According to PBEsol, W_{Nb} (3-fold site) in N3NbTa2 [P3, No. 143] (site fraction 1/6) has a N(E) within ~0.4 eV of EF of 0.155 states/eV per atom.

According to PBEsol, Cl_{S} (site 3 of 3) in ReS3TeW [P21/m, No. 11] (site fraction 1/12) has a N(E) within ~0.4 eV of EF of 0.378 states/eV per atom.

At the LDA level, a neutral Sn-on-Co antisite in quaternary Heusler MnCoNiSn [F-43m] (32-atom cell) shows a N(E) within ~0.4 eV of EF of 0.802 states/eV per atom, a spin polarization ratio near the Fermi energy of -30.62 %, a total spin moment ms of the cell of 34.89 Bohr magnetons and a highest spin magnetic moment among all atomic sites of 3.253 Bohr magnetons.

At the LDA level, Cu3Sn [P63/mmc] shows a N(E) within ~0.4 eV of EF of 0.256 states/eV per atom.

At the PBEsol level, As_{Se} (next to 3 Cd and 3 Sn) in Cd2Se2SnTe [P3m1, No. 156] (site fraction 1/8) shows a N(E) within ~0.4 eV of EF of 0.198 states/eV per atom.

At the LDA level, CoNi2Si6 [Immm, No. 71] shows a N(E) within ~0.4 eV of EF of 0.179 states/eV per atom.

According to PBE, N_{O} (next to 2 Ru and 1 Ti) in O4RuTi [Cmmm, No. 65] (25% N-doped) has a N(E) within ~0.4 eV of EF of 0.264 states/eV per atom.

According to PBEsol, HfMo3N6Nb2 [P-62m, No. 189] has a N(E) within ~0.4 eV of EF of 0.350 states/eV per atom, a G_VRH of 199.6 GPa, a polycrystalline Young's modulus (Hill) of 501.5 GPa, a Γ-point frequency of the computational cell's topmost phonon branch of 599.1 cm⁻¹, an excess enthalpy over a mechanical mixture of P-6m2 NbMoN2 and P-6m2 HfMoN2 of -8.751 meV per atom and a Hill-averaged Poisson ratio of 0.256.

At the BLYP level, simple cubic Ge [Pm-3m] shows a N(E) within ~0.4 eV of EF of 0.455 states/eV per atom.

At the r2SCAN level, In substituting for Mg in MgY2C2 [P-6m2] (1 in 7) (remark: doubtful: the average over energy may be far from the value at the Fermi level itself, and can even change the other way) shows a N(E) within ~0.4 eV of EF of 0.168 states/eV per atom.

At the r2SCAN level, S substituting for P in Al2NP [C222] (under +0.8% of biaxial strain in the (110) plane (on the ordered crystal's own axes), 1 in 8) shows a N(E) within ~0.4 eV of EF of 0.057 states/eV per atom.

According to SCAN, GeIr2Pt2Si3 [Pm, No. 6] has a N(E) within ~0.4 eV of EF of 0.142 states/eV per atom.